Calculated properties

1. CuInSn intermetallic (P4$_2$/mmc): r2SCAN+D3(BJ)-ATM (remark: doubtful) relative total energy (F-43m phase taken as zero) 0.61 meV per atom